Calculated properties

Cu2MnZrS4 (I-42m); r2SCAN shifted to the HSE06 gap; calculated absorption onset relative to the band gap 0.15 eV; direct absorption onset at α = 10 μm⁻¹ 2.76 eV; α_direct at λ = 589 nm 0.00 per μm; ideal PCE at 0.5 μm absorber thickness (direct transitions only) 12.3 %
Ge4As2Te7 (R-3m, rhombohedral); r2SCAN+rVV10 shifted to the HSE06 gap; calculated absorption onset relative to the band gap 0.14 eV; direct absorption onset at α = 10 μm⁻¹ 0.76 eV; α_direct at λ = 589 nm 150 per μm; ideal PCE at 0.5 μm absorber thickness (direct transitions only) 5.9 %
SnNpCl6 (R-3, rhombohedral); r2SCAN+rVV10 shifted to the HSE06 gap; calculated absorption onset relative to the band gap 0.20 eV; direct absorption onset at α = 10 μm⁻¹ 2.64 eV; α_direct at λ = 589 nm 0.00 per μm; ideal PCE at 0.5 μm absorber thickness (direct transitions only) 10.0 %
Sn2Tl2KBr7 (Imm2, orthorhombic); r2SCAN+rVV10 shifted to the HSE06 gap; calculated absorption onset relative to the band gap 0.01 eV; direct absorption onset at α = 10 μm⁻¹ 2.46 eV; α_direct at λ = 589 nm 0.00 per μm; ideal PCE at 0.5 μm absorber thickness (direct transitions only) 17.1 %
HfZnCu2S4 (I-42m, tetragonal); r2SCAN shifted to the HSE06 gap; calculated absorption onset relative to the band gap 0.37 eV; direct absorption onset at α = 10 μm⁻¹ 3.22 eV; α_direct at λ = 589 nm 0.00 per μm; ideal PCE at 0.5 μm absorber thickness (direct transitions only) 8.8 %
AuBaF6 (C2/m, monoclinic); r2SCAN shifted to the HSE06 gap; calculated absorption onset relative to the band gap 0.04 eV; direct absorption onset at α = 10 μm⁻¹ 2.67 eV; α_direct at λ = 589 nm 0.00 per μm; ideal PCE at 0.5 μm absorber thickness (direct transitions only) 1.9 %
BiAgSr2S4 (P2/m, monoclinic); r2SCAN+rVV10 shifted to the HSE06 gap; calculated absorption onset relative to the band gap 0.49 eV; direct absorption onset at α = 10 μm⁻¹ 3.33 eV; α_direct at λ = 589 nm 0.53 per μm; ideal PCE at 0.5 μm absorber thickness (direct transitions only) 15.7 %
AgSCl (Cm); r2SCAN+rVV10 shifted to the HSE06 gap; calculated absorption onset relative to the band gap 0.63 eV; direct absorption onset at α = 10 μm⁻¹ 1.28 eV; α_direct at λ = 589 nm 55 per μm; ideal PCE at 0.5 μm absorber thickness (direct transitions only) 10.4 %
Cu2Ti3SbP6O24 (R3, rhombohedral); r2SCAN+U shifted to the HSE06 gap; calculated absorption onset relative to the band gap 0.00 eV; direct absorption onset at α = 10 μm⁻¹ 1.34 eV; α_direct at λ = 589 nm 24 per μm; ideal PCE at 0.5 μm absorber thickness (direct transitions only) 30.7 %
SnMnSr2O6 (P4/mmm, tetragonal); r2SCAN+U shifted to the HSE06 gap; calculated absorption onset relative to the band gap 0.56 eV; direct absorption onset at α = 10 μm⁻¹ 2.32 eV; α_direct at λ = 589 nm 0.055 per μm; ideal PCE at 0.5 μm absorber thickness (direct transitions only) 13.0 %
NpRb2CsF6 (C2/m, monoclinic); r2SCAN shifted to the HSE06 gap; calculated absorption onset relative to the band gap 2.30 eV; direct absorption onset at α = 10 μm⁻¹ 4.76 eV; α_direct at λ = 589 nm 0.041 per μm; ideal PCE at 0.5 μm absorber thickness (direct transitions only) 2.8 %
NaMnBr4 (C2/c); r2SCAN+U+rVV10 shifted to the HSE06 gap; calculated absorption onset relative to the band gap 0.08 eV; direct absorption onset at α = 10 μm⁻¹ 1.84 eV; α_direct at λ = 589 nm 21 per μm; ideal PCE at 0.5 μm absorber thickness (direct transitions only) 29.2 %
NaLi2GaSb2 (Pmc21); r2SCAN shifted to the HSE06 gap; calculated absorption onset relative to the band gap 0.17 eV; direct absorption onset at α = 10 μm⁻¹ 1.70 eV; α_direct at λ = 589 nm 22 per μm; ideal PCE at 0.5 μm absorber thickness (direct transitions only) 8.1 %
La2PbBr2 (R-3m, rhombohedral); r2SCAN+rVV10 shifted to the HSE06 gap; calculated absorption onset relative to the band gap 0.33 eV; direct absorption onset at α = 10 μm⁻¹ 0.89 eV; α_direct at λ = 589 nm 21 per μm; ideal PCE at 0.5 μm absorber thickness (direct transitions only) 11.5 %
NbOI2Cl (C2, monoclinic); r2SCAN+rVV10 shifted to the HSE06 gap; calculated absorption onset relative to the band gap 0.16 eV; direct absorption onset at α = 10 μm⁻¹ 2.41 eV; α_direct at λ = 589 nm 1.7 per μm; ideal PCE at 0.5 μm absorber thickness (direct transitions only) 21.0 %
cadmium selenide (CdSe) (P4_2/mnm, tetragonal); r2SCAN+rVV10 shifted to the HSE06 gap; calculated absorption onset relative to the band gap 0.03 eV; direct absorption onset at α = 10 μm⁻¹ 3.04 eV; α_direct at λ = 589 nm 5.0 per μm; ideal PCE at 0.5 μm absorber thickness (direct transitions only) 27.8 %
HfSc2Na2Se6 (C2/m, monoclinic); r2SCAN+rVV10 shifted to the HSE06 gap; calculated absorption onset relative to the band gap 0.84 eV; direct absorption onset at α = 10 μm⁻¹ 2.81 eV; α_direct at λ = 589 nm 0.00 per μm; ideal PCE at 0.5 μm absorber thickness (direct transitions only) 5.5 %
Ce2Br5 (P2_1/m, monoclinic); r2SCAN+U shifted to the HSE06 gap; calculated absorption onset relative to the band gap 0.31 eV; direct absorption onset at α = 10 μm⁻¹ 1.31 eV; α_direct at λ = 589 nm 2.8 per μm; ideal PCE at 0.5 μm absorber thickness (direct transitions only) 21.1 %
U2SrCs2S7 (I4/mmm, tetragonal); r2SCAN+rVV10 shifted to the HSE06 gap; calculated absorption onset relative to the band gap 0.08 eV; direct absorption onset at α = 10 μm⁻¹ 2.34 eV; α_direct at λ = 589 nm 0.91 per μm; ideal PCE at 0.5 μm absorber thickness (direct transitions only) 19.6 %
Sr6Si2NH (P2_1/c, monoclinic); r2SCAN+rVV10 shifted to the HSE06 gap; calculated absorption onset relative to the band gap 0.05 eV; direct absorption onset at α = 10 μm⁻¹ 1.62 eV; α_direct at λ = 589 nm 31 per μm; ideal PCE at 0.5 μm absorber thickness (direct transitions only) 31.8 %
HfRb2As2S6 (P-3, trigonal); r2SCAN+rVV10 shifted to the HSE06 gap; calculated absorption onset relative to the band gap 0.06 eV; direct absorption onset at α = 10 μm⁻¹ 2.77 eV; α_direct at λ = 589 nm 0.00 per μm; ideal PCE at 0.5 μm absorber thickness (direct transitions only) 8.4 %
PbCaBa (Pnma, orthorhombic); r2SCAN shifted to the HSE06 gap + spin-orbit coupling; calculated absorption onset relative to the band gap 0.06 eV; direct absorption onset at α = 10 μm⁻¹ 1.12 eV; α_direct at λ = 589 nm 54 per μm; ideal PCE at 0.5 μm absorber thickness (direct transitions only) 10.0 %
CdCuAgSiS4 (I-4, tetragonal); r2SCAN shifted to the HSE06 gap; calculated absorption onset relative to the band gap 0.06 eV; direct absorption onset at α = 10 μm⁻¹ 3.45 eV; α_direct at λ = 589 nm 0.00 per μm; ideal PCE at 0.5 μm absorber thickness (direct transitions only) 17.4 %
Al2ZrB28 (P1, triclinic); r2SCAN shifted to the HSE06 gap; calculated absorption onset relative to the band gap 0.13 eV; direct absorption onset at α = 10 μm⁻¹ 1.29 eV; α_direct at λ = 589 nm 19 per μm; ideal PCE at 0.5 μm absorber thickness (direct transitions only) 15.3 %
C14H14Br2NbO4 (C2/c); r2SCAN+rVV10 shifted to the HSE06 gap; calculated absorption onset relative to the band gap 0.03 eV; direct absorption onset at α = 10 μm⁻¹ 3.55 eV; α_direct at λ = 589 nm 0.00 per μm; ideal PCE at 0.5 μm absorber thickness (direct transitions only) 3.4 %
ScMgCuSe3 (Cmcm, orthorhombic); r2SCAN shifted to the HSE06 gap; calculated absorption onset relative to the band gap 0.18 eV; direct absorption onset at α = 10 μm⁻¹ 2.65 eV; α_direct at λ = 589 nm 2.9 per μm; ideal PCE at 0.5 μm absorber thickness (direct transitions only) 24.6 %
Be2RaAs2 (I4/mmm, tetragonal); r2SCAN shifted to the HSE06 gap; calculated absorption onset relative to the band gap 0.18 eV; direct absorption onset at α = 10 μm⁻¹ 2.67 eV; α_direct at λ = 589 nm 3.1 per μm; ideal PCE at 0.5 μm absorber thickness (direct transitions only) 23.5 %
MoTlF6 (C2/m, monoclinic); r2SCAN+U shifted to the HSE06 gap; calculated absorption onset relative to the band gap 1.76 eV; direct absorption onset at α = 10 μm⁻¹ 5.52 eV; α_direct at λ = 589 nm 0.091 per μm; ideal PCE at 0.5 μm absorber thickness (direct transitions only) 3.3 %
SbTeCl (P3m1, trigonal); r2SCAN+rVV10 shifted to the HSE06 gap; calculated absorption onset relative to the band gap 0.39 eV; direct absorption onset at α = 10 μm⁻¹ 2.30 eV; α_direct at λ = 589 nm 2.7 per μm; ideal PCE at 0.5 μm absorber thickness (direct transitions only) 22.0 %
CuNd2NaS4 (Cmcm, orthorhombic); r2SCAN shifted to the HSE06 gap (remark: 4f levels left out); calculated absorption onset relative to the band gap 0.38 eV; direct absorption onset at α = 10 μm⁻¹ 3.48 eV; α_direct at λ = 589 nm 0.42 per μm; ideal PCE at 0.5 μm absorber thickness (direct transitions only) 13.8 %
CrFrTe2 (R3m, rhombohedral); r2SCAN+rVV10 shifted to the HSE06 gap; calculated absorption onset relative to the band gap 0.46 eV; direct absorption onset at α = 10 μm⁻¹ 1.58 eV; α_direct at λ = 589 nm 33 per μm; ideal PCE at 0.5 μm absorber thickness (direct transitions only) 19.6 %
VLiN2 (Pna2_1, orthorhombic); r2SCAN shifted to the HSE06 gap; calculated absorption onset relative to the band gap 0.40 eV; direct absorption onset at α = 10 μm⁻¹ 2.74 eV; α_direct at λ = 589 nm 0.00 per μm; ideal PCE at 0.5 μm absorber thickness (direct transitions only) 7.4 %